DFT results

PtPd2NiSi4 (Pm), +1% uniaxial strain along [100] | MACE-MPA-0 (machine-learned potential) | cell volume per atom 14 Å3/atom
rhombohedral HgCdSe2 (R3m) | r²SCAN | bulk modulus 51 GPa